First-principles data

Ca2Pt3CuAs4 [C222], Pb dopant on an As site (Pb_As) (site 2 of 3), on 1 of 12 sublattice sites / PBEsol / ΔE_sub 1.14 eV
Hf2Pt3Se5Te5 [Cm], As dopant on a Se site (As_Se) (site 1 of 5), on 1 of 10 sublattice sites / r2SCAN+D3(BJ) / ΔE_sub 0.14 eV
Hf2TiS4Se2 [P-3m1], As dopant on a Se site (As_Se), on 1 of 8 sublattice sites / HSE06+D3(BJ) (remark: doubtful: it includes the strain energy of another functional's geometry) / ΔE_sub 2.46 eV
Al6C3N2 [R-3m], Ga dopant on an Al site (Ga_Al) (next to 3 C), on 1 of 24 sublattice sites / r²SCAN / ΔE_sub 1.29 eV
WTi5C4Si2 [P3m1], Ge substituting for Si (next to 6 Ti), 1 in 8 / r2SCAN+SOC (remark: doubtful: it includes the strain energy of another functional's geometry) / ΔE_sub -0.11 eV
ordered AlAs0.8Sb0.2 [Cm], Si dopant on an As site (Si_As) (site 2 of 4), on 1 of 20 sublattice sites / PET-OMat-S (machine-learned potential) / ΔE_sub 1.53 eV
NaMnBi [P4/nmm], As dopant on a Bi site (As_Bi), on 1 of 8 sublattice sites / MACE-MPA-0 (machine-learned potential) / ΔE_sub -0.80 eV
Sc3IrO6 [R-3], Ca dopant on a Sc site (Ca_Sc), on 1 of 12 sublattice sites / r²SCAN / ΔE_sub 2.38 eV
monoclinic yttrium oxide [C2/m], Ta dopant on an Y site (Ta_Y) (site 2 of 3), on 1 of 18 sublattice sites / r²SCAN / ΔE_sub 5.10 eV
SrZn2P2 [P-3m1], In dopant on a Zn site (In_Zn), on 1 of 12 sublattice sites / r²SCAN / ΔE_sub 1.28 eV
Ba2BiI [R-3m], Ca substituting for Ba, 1 in 14 / PBEsol / ΔE_sub 0.47 eV
Cr3Ni [Pm-3n], Zn dopant on a Ni site (Zn_Ni), on 1 of 8 sublattice sites / PBEsol / ΔE_sub 0.47 eV
In3Ga2AlSb6 [Pm], As substituting for Sb (next to 1 Ga and 3 In), 1 in 12 / optB86b-vdW (remark: doubtful: it includes the strain energy of another functional's geometry) / ΔE_sub -0.25 eV
TiAuAl [I4mm], Pb dopant on an Al site (Pb_Al), on 1 of 9 sublattice sites / PBEsol / ΔE_sub 1.74 eV
ε-tetramanganese nitride, In dopant on a Mn site (In_Mn) (12-fold site), on 1 of 32 sublattice sites / HSE06 / ΔE_sub -0.97 eV
antiferrodistortive strontium titanium oxide, substitutional K on the Ti site, on 1 of 8 sublattice sites / HSE06 / ΔE_sub 15.05 eV
Cd2HgSeTe2 [Cmc2_1], Cl dopant on a Se site (Cl_Se), on 1 of 6 sublattice sites / PET-OMat-S (machine-learned potential) / ΔE_sub -0.66 eV
Ga4P2AsSb [Pm], Sn dopant on an As site (Sn_As), on 1 of 4 sublattice sites / rMS-RPBEl (remark: doubtful: it includes the strain energy of another functional's geometry) / ΔE_sub 1.31 eV
FeIr4 [C2/m], Cu substituting for Fe, 1 in 6 / MACE-MPA-0 (machine-learned potential) / ΔE_sub 0.75 eV
Co2Zr3Si4 [C2/m], Hf dopant on a Zr site (Hf_Zr) (13-fold site), on 1 of 9 sublattice sites / optB88-vdW (remark: doubtful: it includes the strain energy of another functional's geometry) / ΔE_sub 0.03 eV
Sn4S6SeTe [P3m1], Sb dopant on a Sn site (Sb_Sn) (site 4 of 4), on 1 of 16 sublattice sites / r2SCAN+D3(BJ)-ATM / ΔE_sub 1.13 eV
Ba3LaSn2O9 [P-3m1], In dopant on a Sn site (In_Sn), on 1 of 4 sublattice sites / vdW-DF2 (remark: doubtful: it includes the strain energy of another functional's geometry) / ΔE_sub 2.13 eV
Zn2SnSiN4 [Pmn2_1], Bi dopant on a Si site (Bi_Si), on 1 of 4 sublattice sites / optB86b-vdW (remark: doubtful: it includes the strain energy of another functional's geometry) / ΔE_sub 6.41 eV
Ga7N2P3As2 [P1], C substituting for N (site 2 of 2), 1 in 4 / r²SCAN (remark: doubtful) / ΔE_sub 1.72 eV